First-principles data

We ran rev-vdW-DF2 on solid-phase Lu(C5H5)3 (molecular crystal, space group P212121, 4 formula units per primitive cell, hypothetical packing copied from the Yb analogue) (remark: this method missed its lab check on differences between like compounds) and found that its ZPE correction to the sublimation energy is -3.7 kJ/mol.
We ran rev-vdW-DF2 on Ta2Br10(s) → Ta2Br10(g) (3 formula units per primitive cell of the C2/m molecular crystal) (remark: this method missed its lab check on differences between like compounds) and found that its ZPE correction to the sublimation energy is -1.8 kJ/mol.
When solid C3H9B3Cl3N3 (SMILES CN1B(Cl)N(C)B(Cl)N(C)B1Cl) (molecular crystal, space group P-1, 4 formula units per primitive cell) is calculated with rev-vdW-DF2 (remark: this method missed its lab check on differences between like compounds), the ZPE correction to the sublimation energy is -2.5 kJ/mol.
We ran rev-vdW-DF2 on solid C8H18Br4Si2 (SMILES CC(C)(C)[Si](Br)(Br)[Si](Br)(Br)C(C)(C)C) (molecular crystal, space group P-1, 1 formula unit per primitive cell) (remark: this method missed its lab check on differences between like compounds) and found that its ZPE correction to the sublimation energy is -1.0 kJ/mol.
When solid-phase SiBr4 (4 formula units per primitive cell of the P21/c molecular crystal) is calculated with rev-vdW-DF2 (remark: this method missed its lab check on differences between like compounds), the ZPE correction to the sublimation energy is -1.2 kJ/mol.
We ran rev-vdW-DF2 on solid Ga(acac)3 (molecular crystal, space group P21/c, 4 formula units per primitive cell, hypothetical packing copied from the Al analogue) (remark: this method missed its lab check on differences between like compounds) and found that its ZPE correction to the sublimation energy is -6.5 kJ/mol.
We ran rev-vdW-DF2 on solid HgCl2 (molecular crystal, space group Pnma, 4 formula units per primitive cell) (remark: this method missed its lab check on differences between like compounds) and found that its ZPE correction to the sublimation energy is -1.5 kJ/mol.
When the sublimation 1/2 Al2(C6H12NO)2(Me)4(s) → AlC8H18NO(g) (C6H12NO has SMILES CC([O-])=NC(C)(C)C) (molecular crystal, space group C2) is calculated with rev-vdW-DF2 (remark: this method missed its lab check on differences between like compounds), the ZPE correction to the sublimation energy is -3.9 kJ/mol.